Task: estimate the HSE06 hybrid DFT result for Al substituting for In (site 1 of 5) in In5GaAs4Sb2 (space group Pmm2) (1 in 10).
Answer: energy of substitution -0.40 eV

Q: What does r2SCAN meta-GGA give for the (100) surface of YNiO3 (space group Pnma) (8.2 Å film)?
A: The mean nearest-neighbour (NN) spacing is 1.948 Å, the film thickness t from the outermost nuclear positions is 7.307 Å and the shortest nearest-neighbor distance is 1.830 Å.

Task: estimate the PET-OMat-S (machine-learned potential) result for Zn3Cd3S2SeTe3 (space group No. 8).
Answer: E_f -0.55 eV atom⁻¹

Task: estimate the DFT-LDA result for Ta substituting for Nb in Nb4NiAs (space group P4/mcc) (1 in 16) (remark: doubtful: it includes the strain energy of another functional's geometry).
Answer: energy of substitution 0.03 eV

Task: estimate the AK13 result for SrCaCu2F8 (space group No. 82).
Answer: largest atomic spin magnetic moment 0.761 μ_B

Task: estimate the HSE06 hybrid DFT result for MoBiF6 (space group No. 148).
Answer: average electron effective mass 0.79 mₑ

Q: What does r²SCAN+rVV10 give for the (110) facet of CrRh (space group No. 123) (5.5 Å film)?
A: The D(E) averaged from about 0.2 eV below to about 0.2 eV above E_F is 1.271 states/eV per atom, the spin polarization around the Fermi energy is 50.16 % and the largest atomic spin magnetic moment is 3.669 μ_B.

Q: What does HSE06 hybrid DFT give for Sn substituting for Al (site 4 of 4) in Al2BP2As (space group P3m1) (1 in 16)?
A: The calculated largest spacing between adjacent energy levels near the Fermi level is 1.186 eV and the calculated occupied-unoccupied gap is 0.000 eV.

Q: What does r2SCAN meta-GGA give for substitutional Se on the S site (site 2 of 3) in a sheet of W2S3Te (8.33% Se) (remark: doubtful)?
A: The IP is 5.97 eV.

Q: What does HSE06 hybrid DFT give for a sheet of Mg2MnCl6 (space group No. 12) (1 layer)?
A: The IP is 7.89 eV.

Task: estimate the HSE06 hybrid DFT result for La2Cu9Mn3P7 (space group No. 174) (remark: not the ground state).
Answer: largest atomic spin magnetic moment 4.350 μ_B

Q: What does N12 give for the (010) facet of Ba2GeO2S2 (space group No. 11) (9.2 Å film)?
A: The calculated bandgap is 3.23 eV.

Q: What does r²SCAN+rVV10 give for substitutional As on the S site in CuBSSe (space group No. 24) (1 in 8)?
A: The total magnetization of the cell is 1 μ_B and the largest atomic spin magnetic moment is 0.144 μ_B.

Q: What does TASK give for the (100) facet of LaCoBN (space group No. 129) (16.6 Å film)?
A: The D(E) averaged from about 0.2 eV below to about 0.2 eV above E_F is 0.209 states/eV per atom.

Q: What does r²SCAN+rVV10 give for In2ZrSe3 (space group P21/m)?
A: The lattice constant a is 8.128 Å, the b-axis length is 3.859 Å and the c-axis length is 10.45 Å.

Task: estimate the DFT (PBEsol) result for the (100) facet of Ti5Pd (space group No. 65) (4.4 Å film).
Answer: workfunction 4.06 eV

Q: What does HSE06 hybrid DFT give for La2Pt2Mg (space group No. 127)?
A: The calculated bandgap is 0.00 eV.

Task: estimate the optPBE-vdW result for La2Pd3AuAs4 (space group No. 115).
Answer: D(E) averaged from about 0.4 eV below to about 0.4 eV above E_F 0.385 states/eV per atom

Task: estimate the vdW-DF result for the (101) facet of CaCoSb2 (space group No. 129) (7.8 Å film).
Answer: total magnetic moment per atom 0.29 μB per atom

Task: estimate the AM05 result for substitutional Ag on the Fe site (next to 8 Fe) in D03 triiron aluminide (1 in 24) (remark: doubtful).
Answer: total magnetization of the cell 46.7 μ_B

Q: What does rVV10 give for a sheet of LuScS2Br2 (space group No. 25) (2 layers) (remark: doubtful)?
A: The average electron effective mass is 1.30 mₑ.

Q: What does HSE06 hybrid DFT give for SrPtSb (space group No. 187) (remark: doubtful)?
A: The D(E) averaged from about 0.4 eV below to about 0.4 eV above E_F is 0.361 states/eV per atom.

Task: estimate the r²SCANh result for substitutional Sb on the P site in TiP2O6F2 (space group No. 147) (1 in 6).
Answer: calculated largest spacing between adjacent energy levels near the Fermi level 4.374 eV and calculated occupied-unoccupied gap 4.374 eV

Task: estimate the DFT-LDA result for Pb5CdS6 (space group No. 12).
Answer: Debye temperature from elastic constants 235.4 K